With TASK, we obtain for wurtzite-stannite Cu2MnSiSe4 a largest local spin magnetic moment μ_spin of 4.397 μ_B.
Calculations on SnO (stannous oxide) (Pmn21, No. 31) (+5.4% shear strain between [001] and [010]) with HSE06+D3(BJ) yield a theoretical band-gap energy of 2.04 eV. When unstrained SnO (P4/nmm) is measured, the band gap is 0.7 eV (indirect, optical absorption).
With rev-vdW-DF2, we obtain for Cl (elemental chlorine) (Cmce, No. 64) (at 3 GPa) a theoretical band-gap energy of 2.07 eV.
With r2SCAN meta-GGA, we obtain for CuAlSeS (P-4, No. 81) an E_form of -0.86 eV/atom.